ScNi4Sn (space group F-43m), (110) surface, no spin | DFT (r2SCAN) | work function φ: 4.19 eV
trigonal KCu9 (space group #147), (0001) face | r2SCAN+rVV10 | work function φ: 2.68 eV
orthorhombic TaNb4C5 (space group #71), (010) face | DFT (r2SCAN) | work function φ: 3.61 eV
Sc4ZrN5 (space group Immm), (010) surface | DFT (r2SCAN) | work function φ: 2.37 eV
monoclinic IrBi2 (space group #14), (100) face | DFT (r2SCAN) | work function φ: 4.44 eV
tetragonal CaPt2Al2 (space group #139), (104) face | DFT (r2SCAN) | work function φ: 3.76 eV
hexagonal Hf5Sn3 (space group #193), (10-10) face | DFT (r2SCAN) | work function φ: 4.36 eV
hexagonal molybdenum tetraboride (MoB4) (space group #194), (10-10) face | r2SCAN+rVV10 | work function φ: 5.36 eV
monoclinic Mo2Te3 (space group #12), (100) face | rev-vdW-DF2 | work function φ: 4.44 eV
orthorhombic ScFeB2 (space group #62), (101) face | DFT (r2SCAN) | work function φ: 3.34 eV
tetragonal Rh2TiAl (space group #139), (102) face | DFT (r2SCAN) | work function φ: 3.98 eV
trigonal Ac2Pd6Si (space group #164), (10-10) face | DFT (r2SCAN) | work function φ: 2.95 eV
TiTa3Si2 (space group Cmmm), (311) surface | DFT (r2SCAN) | work function φ: 4.37 eV
trigonal Ba4RhPd3 (space group #164), (0001) face | DFT (r2SCAN) | work function φ: 2.66 eV
trigonal Hf3Hg4B4 (space group #164), (0001) face | DFT (r2SCAN) | work function φ: 4.58 eV
BiNb2S4 (space group C2/m), (001) surface | r2SCAN+rVV10 | work function φ: 6.09 eV